With PET-OMat-S (machine-learned potential), we obtain for monoclinic Zn2Ga2Sn2Sb5As (C2) a bulk modulus K of 42 GPa. With GGA-PBEsol, we obtain for Mg3Cu2In (P4/mmm) a bulk modulus K of 60 GPa. Calculations on hexagonal LaPtGa (P63/mmc) with GGA-PBEsol yield a bulk modulus K of 89 GPa. With DFT-LDA, we obtain for NaCl-type gallium nitride a bulk modulus K of 250 GPa. In experiments on it, the bulk modulus is 208 GPa (NaCl type, high-pressure phase, equation-of-state fit, high-pressure X-ray diffraction).